DFT results

| Crystal | Case | Functional | Result |
|---|---|---|---|
| gaseous Cu(OH)2 | name: dihydroxocopper | ωB97X-D3(BJ) | distance between the central Cu atom and a coordinating O atom 1.742 Å; bond angle ∠(O–Cu–O) 180 deg |
| product complex of the gas-phase ligand exchange Cu(dmap)2 + AlH3 → CuH(dmap) + AlH2(dmap) | doublet; dmap: 1-dimethylamino-2-propoxide | ωB97X-D3(BJ) | copper–oxygen distance for the bond that the reaction cleaves 3.19 Å; bond order (Mayer) of the Cu–O bond broken on going from reactants to products 0.00; aluminum–hydrogen distance for the bond that the reaction cleaves 3.85 Å; bond order (Mayer) of the Al–H bond broken on going from reactants to products 0.00; distance between the Cu and H atoms that become bonded in the reaction 1.54 Å; MBO of the Cu–H bond that forms in the reaction 0.96 |
| product complex of the gas-phase protolysis Cu(hfac)(vtms) + HCl → Cu(vtms)Cl + Hhfac | singlet; Hhfac: hexafluoroacetylacetone (enol), hfac: hexafluoroacetylacetonate, vtms: vinyltrimethylsilane, SiC5H12 | ωB97X-D3(BJ) | copper–oxygen distance for the bond that the reaction cleaves 2.14 Å; bond order (Mayer) of the Cu–O bond broken on going from reactants to products 0.21; hydrogen–chlorine distance for the bond that the reaction cleaves 2.05 Å; bond order (Mayer) of the H–Cl bond broken on going from reactants to products 0.19; distance between the Cu and Cl atoms that become bonded in the reaction 2.19 Å; MBO of the Cu–Cl bond that forms in the reaction 0.70 |